With r2SCAN+rVV10, we obtain for Tl<sub>3</sub>OCl (space group C2/m, No. 12) a mean bond length between the O site and its 6 nearest neighbours of 2.589 Å.
With PET-OMAD-S (machine-learned potential), we obtain for SrMg<sub>5</sub>As<sub>4</sub> (space group P-3m1, No. 164) an E<sub>f</sub> of -0.78 eV/atom.
With DFT (r2SCAN), we obtain for BaPbZnO<sub>2</sub>Br<sub>2</sub> (space group Cm, No. 8) a mean bond length between the Zn site and its 2 nearest neighbours of 1.828 Å.
With hybrid DFT (HSE06), we obtain for CsCu<sub>2</sub>BiCl<sub>6</sub> (space group R-3, No. 148) a computed direct band gap of 3.541 eV.
Calculations on RbLi2SeCl (space group I4mm) with DFT-PBEsol yield a hole effective mass (harmonic mean over directions) of 1.498 m₀, a Voigt–Reuss–Hill shear modulus of 6.86 GPa, a Young's modulus E in the Hill approximation of 18.17 GPa, a C11 of 46.19 GPa and a C12 of 3.23 GPa.
Calculations on AuGeSb (space group P3m1) with RPA@r2SCAN (remark: doubtful: it includes the strain energy of another functional's geometry) yield an E<sub>f</sub> of 0.15 eV/atom.
With DFT-PBEsol, we obtain for HfNi<sub>5</sub> (space group Cmmm, No. 65) (remark: without LO-TO splitting) a top zone-centre optical mode of 269 cm-1.
Calculations on CaSnO3 (space group C2/m) with evGW0@r2SCAN yield a computed electronic band gap of 4.53 eV. In experiments on CaSnO3 (perovskite, Pnma), the optical gap is 4.44 eV.
With hybrid DFT (HSE06), we obtain for NbRuSi (space group P-6m2, No. 187) (under biaxial strain of +2% in the (10-10) plane) a computed electronic band gap of 0.00 eV. Measurements on unstrained NbRuSi (TiFeSi type, oI36, Ima2) find a band gap of 0 eV (a metal, no gap).
With DFT-PBEsol, we obtain for ordered Sn<sub>0.5</sub>Ge<sub>0.5</sub>S<sub>0.5</sub>Te<sub>0.5</sub> (space group Pm, No. 6) a volume per atom of 27.0 Å3/atom.
Calculations on ordered Hf<sub>0.5</sub>Zr<sub>0.5</sub>SnS<sub>4</sub> (space group C2/m, No. 12) with optB86b-vdW (remark: doubtful: it includes the strain energy of another functional's geometry) yield an enthalpy of mixing ΔH<sub>mix</sub> from the P2/m end members ZrSnS<sub>4</sub> and HfSnS<sub>4</sub> of 0.201 meV atom⁻¹.
With DFT (r2SCAN), we obtain for Fr2CsScF6 (space group I4/m) an E<sub>f</sub> of -3.53 eV/atom.
Calculations on rock-salt indium monoselenide (space group Fm-3m, No. 225) (under biaxial strain of +0.75% in the (001) plane) with optB88-vdW yield a lowest ω<sub>opt</sub>(Γ) (< 0 if imaginary) of 83.79 cm-1.
With optB88-vdW, we obtain for ordered Zn<sub>0.5</sub>Cd<sub>0.5</sub>AlI<sub>4</sub> (space group P1, No. 1) an effective mass of electrons of 0.55 m₀.
Calculations on ordered Sc<sub>2</sub>Hf<sub>0.5</sub>Ti<sub>0.5</sub>Ir<sub>3</sub> (space group C2/m, No. 12) (under biaxial strain of +0.5% in the (100) plane) with PET-OMat-S (machine-learned potential) yield a strain-induced change in total energy of 0.724 meV atom⁻¹ and a mean in-plane stress σ<sub>∥</sub> (positive = tensile) of 1.361 GPa.
With BLYP, we obtain for In<sub>2</sub>O<sub>3</sub> (indium oxide) (space group P6<sub>3</sub>/mmc, No. 194) (at 4 GPa) a lowest ω<sub>opt</sub>(Γ) (< 0 if imaginary) of 44.78 cm-1.